Relaxed structures from a DFT study of the aqueous equilibrium [Zr(OH)4(H2O)2] + C4H6O5 ⇌ [Zr(C4H4O5)(OH)2(H2O)2] + 2 H2O; ligand, in any protonation state: L-malate

They can include metastable forms and fragments. Learned potentials proposed many of the starting structures.

A dissolved species (4 C, 8 H, 8 O and 1 Zr atoms, singlet), relaxed in B3LYP-D4 in a continuum of water:
21
pbc="F F F"
Zr 0.982 -0.786 0.822
O -0.12 -0.305 -1.219
C -0.918 0.882 -1.05
C -2.253 0.485 -0.42
C -2.2 -0.282 0.899
O -1.046 -0.727 1.308
O -3.24 -0.482 1.526
C -0.141 1.886 -0.179
O 0.773 1.358 0.568
O -0.427 3.083 -0.203
H -1.106 1.338 -2.031
H -2.801 -0.153 -1.133
H -2.868 1.384 -0.268
O 1.147 -2.644 0.183
O 1.793 -0.833 2.615
O 2.847 -0.32 -0.356
H 0.49 -0.194 -1.967
H 1.002 -3.085 -0.665
H 1.919 -0.178 3.315
H 2.966 0.553 -0.767
H 3.201 -0.979 -0.977

A dissolved species (4 C, 10 H, 9 O and 1 Zr atoms, singlet), relaxed in B3LYP-D4 in a continuum of water:
24
pbc="F F F"
Zr -0.76 -0.716 -0.723
O 0.69 -0.835 1.113
C 0.433 0.209 2.066
C 1.046 1.54 1.627
C 0.644 2.066 0.251
O 0 1.276 -0.547
O 0.96 3.218 -0.067
C -1.094 0.272 2.179
O -1.733 -0.224 1.172
O -1.624 0.788 3.164
H 0.847 -0.077 3.043
H 0.814 2.313 2.375
H 2.144 1.436 1.621
O -0.715 -2.704 -0.619
O -2.677 -0.537 -1.333
O 1.448 -1.04 -1.48
O -0.716 -0.394 -3.002
H 1.634 -0.882 0.882
H 0.002 -3.258 -0.278
H -3.368 -0.469 -0.659
H 1.585 -1.747 -2.132
H 1.906 -0.258 -1.832
H -1.515 0.013 -3.376
H 0.047 0.01 -3.447

A dissolved species (4 C, 10 H, 9 O and 1 Zr atoms, singlet), relaxed in B3LYP-D4 in a continuum of water:
24
pbc="F F F"
Zr 0.154 0.547 2.118
O -1.022 -0.116 0.212
C -0.631 -1.303 -0.487
C -0.721 -1.134 -1.995
C 0.223 -0.123 -2.593
O 1.104 0.474 -1.992
O 0.016 0.05 -3.894
C 0.759 -1.698 0.032
O 1.154 -1.072 1.087
O 1.39 -2.592 -0.534
H -1.306 -2.126 -0.198
H -1.749 -0.858 -2.279
H -0.523 -2.1 -2.486
O -1.076 2.122 2.051
O 1.606 1.073 3.387
O -0.887 -0.647 3.33
O 1.365 1.646 0.447
H -1.54 2.508 1.295
H -1.835 -0.754 3.488
H 2.414 1.572 3.209
H 1.274 1.224 -0.44
H 0.653 0.7 -4.249
H 1.161 2.586 0.324
H -1.982 0.022 0.168

A dissolved species (4 C, 10 H, 9 O and 1 Zr atoms, singlet), relaxed in B3LYP-D4 in a continuum of water:
24
pbc="F F F"
Zr 0.753 -0.431 0.255
O -1.262 -0.599 0.382
C -2 0.41 -0.267
C -2.104 1.662 0.618
C -0.778 2.251 1.086
O 0.297 1.532 0.976
O -0.757 3.385 1.581
C -1.308 0.753 -1.601
O -0.058 0.426 -1.637
O -1.914 1.315 -2.52
H -3.021 0.058 -0.49
H -2.671 1.399 1.527
H -2.674 2.453 0.108
O 2.469 0.636 -0.831
O 0.313 -2.415 1.304
O 2.23 -0.512 1.642
O 1.452 -2.018 -1.228
H 3.379 0.333 -0.678
H 2.385 0.821 -1.781
H -0.465 -2.92 1.015
H 1.033 -3.053 1.441
H 2.11 -0.89 2.524
H 1.633 -1.743 -2.142
H 0.959 -2.854 -1.283

A dissolved species with 12 outer waters (4 C, 34 H, 21 O and 1 Zr atoms, singlet), relaxed in B3LYP-D4 in a continuum of water:
60
pbc="F F F"
Zr -0.565 -0.114 0.197
O 1.185 -0.381 1.629
C 1.287 0.646 2.611
C 1.945 1.907 2.04
C 1.302 2.49 0.785
O 0.298 1.881 0.263
O 1.774 3.537 0.309
C -0.151 0.89 3.068
O -1.055 0.449 2.28
O -0.387 1.496 4.129
H 1.875 0.29 3.469
H 1.974 2.695 2.808
H 2.994 1.676 1.793
O -0.533 -2.128 0.189
O -2.587 0.081 0.152
O 1.316 -0.307 -1.141
O -1.136 0.408 -1.948
H 2.072 -0.808 1.399
H -1.141 -2.589 -0.441
H -3.11 0.172 0.98
H 1.508 -1.171 -1.583
H 1.373 0.375 -1.853
H -2.015 0.807 -2.04
H -0.466 0.965 -2.456
O 0.902 1.521 -3.079
H 1.097 2.488 -2.979
H 0.959 1.233 -4.018
O 0.679 0.093 -5.416
H 0.285 -0.648 -4.899
H 1.485 -0.275 -5.808
O 1.821 -2.688 -2.382
H 2.701 -2.756 -2.782
H 1.845 -3.229 -1.554
O -0.491 -1.819 -3.677
H 0.329 -2.173 -3.267
H -0.77 -1.1 -3.076
O 3.338 -1.728 1.105
H 3.848 -1.388 0.353
H 2.845 -2.512 0.754
O -4.131 -1.45 -1.401
H -3.57 -0.828 -0.854
H -4.348 -0.957 -2.206
O 1.41 4.076 -2.357
H 1.474 3.917 -1.381
H 0.647 4.663 -2.467
O -3.125 1.837 4.399
H -3.376 1.546 5.288
H -2.146 1.71 4.353
O -4.303 0.384 2.36
H -3.882 0.867 3.114
H -4.528 -0.487 2.719
O 1.665 2.413 5.759
H 0.94 2.07 5.188
H 1.4 2.177 6.66
O 1.645 -3.625 0.142
H 1.486 -4.511 0.5
H 0.787 -3.11 0.242
O -2.14 -3.315 -1.763
H -2.906 -2.694 -1.69
H -1.628 -2.969 -2.521

A dissolved species with 12 outer waters (4 C, 34 H, 21 O and 1 Zr atoms, singlet), relaxed in B3LYP-D4 in a continuum of water:
60
pbc="F F F"
Zr -0.527 -0.225 0.609
O 0.866 -0.638 2.351
C 0.804 0.331 3.392
C 1.616 1.581 3.038
C 1.239 2.287 1.742
O 0.388 1.706 0.949
O 1.744 3.381 1.477
C -0.683 0.636 3.583
O -1.424 0.298 2.577
O -1.098 1.175 4.609
H 1.195 -0.098 4.326
H 1.552 2.314 3.856
H 2.678 1.299 2.955
O -0.559 -2.25 0.588
O -2.53 -0.047 0.169
O 1.523 -0.601 -0.328
O -0.615 0.252 -1.612
H 1.796 -1.051 2.257
H -1.258 -2.676 0.068
H -3.171 -0.069 0.907
H 1.474 -1.184 -1.118
H 2.042 0.197 -0.621
H -1.449 0.379 -2.127
H -0.062 -0.354 -2.164
O -3.313 -1.803 -1.694
H -3.06 -1.19 -0.944
H -4.177 -2.174 -1.461
O -1.29 -3.455 -2.531
H -2.039 -2.907 -2.186
H -1.156 -4.149 -1.868
O -2.805 0.359 -3.28
H -3.144 -0.493 -2.916
H -2.541 0.178 -4.194
O -4.146 0.108 2.548
H -4.404 -0.756 2.902
H -3.199 0.211 2.798
O 3.153 -1.773 2.093
H 2.847 -2.448 1.442
H 3.679 -1.101 1.599
O 1.804 -3.634 0.526
H 2.069 -3.663 -0.406
H 0.935 -3.154 0.524
O -3.271 2.225 -1.193
H -3.027 1.438 -0.643
H -3.255 1.854 -2.095
O 0.823 -1.785 -2.677
H 1.266 -1.853 -3.535
H 0.092 -2.459 -2.671
O 1.349 3.33 -2.272
H 0.482 3.421 -1.799
H 1.121 3.02 -3.162
O -0.883 3.566 -0.719
H -0.48 2.944 -0.077
H -1.738 3.136 -0.963
O 4.492 0.395 1.015
H 5.377 0.268 0.643
H 3.991 0.866 0.317
O 2.995 1.473 -1.159
H 3.524 1.184 -1.919
H 2.39 2.176 -1.521

A dissolved species with 12 outer waters (4 C, 34 H, 21 O and 1 Zr atoms, singlet), relaxed in B3LYP-D4 in a continuum of water:
60
pbc="F F F"
Zr -0.643 0.137 2.459
O -1.773 -0.801 0.682
C -1.412 -2.086 0.19
C -1.454 -2.148 -1.332
C -0.469 -1.247 -2.035
O 0.494 -0.732 -1.459
O -0.701 -1.086 -3.309
C -0.055 -2.444 0.808
O 0.322 -1.7 1.783
O 0.586 -3.419 0.39
H -2.123 -2.839 0.575
H -2.469 -1.916 -1.688
H -1.241 -3.177 -1.664
O -1.785 1.769 2.049
O 0.796 0.735 3.684
O -1.837 -0.717 3.796
O 0.717 0.845 0.7
H -1.875 2.061 1.114
H -2.797 -0.918 3.791
H 1.778 0.764 3.662
H 0.577 0.28 -0.096
H -0.001 -0.472 -3.768
H 0.713 1.776 0.358
H -2.745 -0.592 0.5
O 3.088 0.12 -1.899
H 2.172 -0.232 -1.841
H 3.41 0.08 -0.971
O 0.64 3.207 -0.588
H 0.941 4.059 -0.238
H 1.163 3.035 -1.414
O 1.968 2.419 -2.819
H 2.533 1.689 -2.457
H 2.578 3.04 -3.245
O -4.391 1.385 2.432
H -4.866 2.223 2.53
H -3.415 1.606 2.373
O 3.59 0.685 3.535
H 4.006 1.559 3.576
H 3.64 0.422 2.584
O -2.017 2.456 -0.67
H -1.09 2.78 -0.741
H -2.001 1.576 -1.075
O 3.254 -2.845 0.931
H 3.776 -3.22 0.206
H 2.325 -3.125 0.749
O 3.381 -0.088 0.895
H 2.451 0.227 0.894
H 3.318 -1.075 0.927
O 0.955 0.416 -4.552
H 1.81 -0.074 -4.63
H 1.189 1.205 -4.013
O 3.438 -0.811 -4.469
H 3.428 -1.779 -4.51
H 3.509 -0.595 -3.511
O -4.623 -1.009 3.756
H -4.93 -1.647 3.095
H -4.669 -0.134 3.304
O -4.288 -0.255 0.265
H -4.467 0.409 0.976
H -4.414 0.219 -0.571

A dissolved species with 12 outer waters (4 C, 34 H, 21 O and 1 Zr atoms, singlet), relaxed in B3LYP-D4 in a continuum of water:
60
pbc="F F F"
Zr 0.238 -0.217 1.829
O -0.807 -1.157 0.053
C -0.309 -2.337 -0.565
C -0.314 -2.256 -2.086
C 0.596 -1.218 -2.696
O 1.506 -0.665 -2.069
O 0.351 -0.992 -3.959
C 1.067 -2.623 0.044
O 1.4 -1.872 1.035
O 1.755 -3.554 -0.391
H -0.947 -3.191 -0.28
H -1.338 -2.089 -2.45
H -0.003 -3.231 -2.496
O -1.186 1.239 1.806
O 1.692 0.531 3.01
O -0.72 -1.285 3.247
O 1.233 0.947 0.094
H -1.67 1.309 2.652
H -1.258 -0.756 3.873
H 2.479 0.971 2.63
H 1.363 0.324 -0.659
H 0.975 -0.288 -4.399
H 0.79 1.75 -0.313
H -1.74 -0.894 -0.283
O -3.124 -0.436 -0.746
H -3.042 0.542 -0.649
H -3.705 -0.736 -0.001
O 0.576 1.682 5.204
H 0.707 2.64 5.143
H 1.041 1.306 4.409
O 3.668 1.658 1.278
H 2.879 1.49 0.718
H 3.762 2.623 1.294
O -2.435 2.201 -0.288
H -3.092 2.869 -0.042
H -2.017 1.886 0.571
O 1.802 0.727 -5.165
H 2.345 1.153 -4.461
H 1.203 1.435 -5.508
O -4.519 -1.472 1.355
H -4.704 -0.817 2.045
H -3.814 -2.056 1.738
O 4.221 -3.869 0.839
H 4.65 -4.597 0.367
H 3.344 -3.765 0.4
O 3.131 1.479 -2.868
H 2.741 2.262 -2.45
H 2.599 0.728 -2.527
O -2.502 -3.067 2.26
H -1.825 -2.451 2.649
H -2.752 -3.661 2.983
O 0.072 2.624 -6.166
H -0.6 2.873 -5.512
H 0.512 3.459 -6.391
O -1.965 0.892 4.563
H -2.616 1.078 5.256
H -1.101 1.243 4.897
O 0.046 2.967 -1.137
H 0.266 3.843 -0.786
H -0.904 2.821 -0.9
